Simulation summary

We ran r2SCAN on Li substituting for Ti (site 2 of 2) in γ-Ti3O5 (C2/c) (1 in 12) (remark: doubtful: the average over energy may be far from the value at the Fermi level itself, and can even change the other way) and found that its N(E) within ~0.4 eV of EF is 0.562 states/eV per atom. When Mo2 Si4 V9 Zr1 (P1) (distant pair) is calculated with PBEsol, the N(E) within ~0.4 eV of EF is 1.076 states/eV per atom. When a Sn(Ga) center (site 4 of 4) in Al3 Ga7 (P-1) (1/28 substitution) is calculated with HSE06 (remark: doubtful: the cells may differ in a second way, such as a distortion that only some of them made, so their differences needn't come from the stated change), the N(E) within ~0.4 eV of EF is 0.321 states/eV per atom. When B2 RhAl (Pm-3m) is calculated with HSE06, the N(E) within ~0.4 eV of EF is 0.189 states/eV per atom.